First-principles data

Sr2LaFe3O9 (P-3m1, no. 164) by r2SCAN => volume 12 Å³/atom
HeSr3Al2O6 (I4/mmm, no. 139) by r2SCAN => volume 12 Å³/atom
Ba7CaW8N24 (P1) by HSE06 => volume 16 Å³/atom
InPb2Sb (I-42d, no. 122) by r2SCAN+rVV10 => volume 38 Å³/atom